[r²SCAN] SrPaF₇ in P2₁/m, #11: enthalpy of formation = -4.1 eV/atom